With PBEsol, we obtain for Sb6WO12 [R-3] a total (electronic + ionic) dielectric constant of 23.9.
Calculations on HP-Bi2O3 (+0.8% biaxial strain in the (0001) plane) with PBEsol yield a total (electronic + ionic) dielectric constant of 46.4. Measurements on unstrained Bi2O3 (P21/c) find a static permittivity of 18.2 (298 K, at 2 MHz).
With PBEsol, we obtain for ordered In0.2Ga0.4Al0.4P [Imm2] a total (electronic + ionic) dielectric constant of 12.1.
With r2SCAN+D3(BJ), we obtain for ordered In0.6Ga0.4P0.4Sb0.6 [C2] (remark: doubtful) a total (electronic + ionic) dielectric constant of 15.1.